DFT results

[DFT (r2SCAN)] TaRuP in P-62m, #189: nearest-neighbour Ru–P distance = 2.36 angstrom, nearest-neighbour Ta–P distance = 2.55 angstrom
[DFT (r2SCAN)] Cu2HfTe2S in C2/m, #12: ∂Eg/∂p = -62.4 meV/GPa, calculated band gap volume deformation potential = 2.94 eV, calculated volume deformation potential of the minimum direct band gap = 2.14 eV, inverse volume compressibility = 47.2 GPa
[DFT (r2SCAN)] AlTa6C3S6 in C2/m, #12: R(450 nm) = 35 %, R(550 nm) = 33 %, R(633 nm) = 32 %, R(650 nm) = 33 %
[DFT (r2SCAN)] Pb2Hg4O(NO3)6 in Fd-3m: formation enthalpy = -0.5 eV per atom
[DFT (r2SCAN)] Mg3Ni2Rh in P-3m1: volume per atom = 14 Å^3/atom
[DFT (r2SCAN)] ZnPdRh2O6 in Cmmm, #65: interband part of Im ε(ω) at a photon energy of 0.5 eV = 22, interband part of Im ε(ω) at a photon energy of 0.75 eV = 15, interband part of Im ε(ω) at a photon energy of 1 eV = 7.1, interband part of Im ε(ω) at a photon energy of 1.25 eV = 4.6, interband part of Im ε(ω) at a photon energy of 1.5 eV = 3.2, interband part of Im ε(ω) at a photon energy of 2 eV = 2.8
[DFT (r2SCAN)] CaLaAu in P-62m, #189: μ_La = 0.05 μ_B
[DFT (r2SCAN)] La2YCo in Pnma, #62: average Bader volume of La = 31.2 Å^3, average Bader volume of Y = 25.1 Å^3, average Bader volume of Co = 28.3 Å^3
[r²SCAN+rVV10] C20H8Cl2N4O4 in P21/c, #14: formation enthalpy = -0.2 eV per atom
[r²SCAN+rVV10 shifted to the HSE06 gap] C10H20N6NiO8S2 in P-1: direct-transition absorption onset at α = 1 × 10⁴ cm⁻¹ = 5.20 eV, calculated absorption onset relative to the band gap = 1.47 eV, direct-transition absorption onset at α = 10 × 10⁴ cm⁻¹ = 5.48 eV, linear absorption coefficient (direct transitions, 589 nm) = 0.00 per μm, ideal solar cell efficiency η (thickness L = 0.5 μm, direct absorption) = 0.2 %
[r²SCAN+rVV10] C13H11BrN2O in P-1, #2: formation enthalpy = -0.1 eV per atom
[DFT (r2SCAN)] TbPdAs in Pnma, #62: average Bader volume of Tb = 16.4 Å^3, average Bader volume of Pd = 19.5 Å^3, average Bader volume of As = 22.0 Å^3
[DFT (r2SCAN)] Hf2Pd3Au3 in R32: formation enthalpy = -0.7 eV per atom
[DFT (r2SCAN)] Ti2Rh3Ir3 in Pmmm, #47: elastic modulus c44 = 211 GPa, elastic modulus c55 = 211 GPa, elastic modulus c66 = 215 GPa
[r²SCAN+U+rVV10] FeAuI4 in I-4, #82: maximum integrated spin magnetization within an atomic sphere = 3.78 μ_B
[DFT (r2SCAN)] Ca4IrGa3 in Pmm2, #25: orbital-resolved DOS at EF for Ca 3d (eV⁻¹ per Ca atom) = 0.32, orbital-resolved DOS at EF for Ir 5d (eV⁻¹ per Ir atom) = 0.44, orbital-resolved DOS at EF for Ga 4s (eV⁻¹ per Ga atom) = 0.029, orbital-resolved DOS at EF for Ga 4p (eV⁻¹ per Ga atom) = 0.71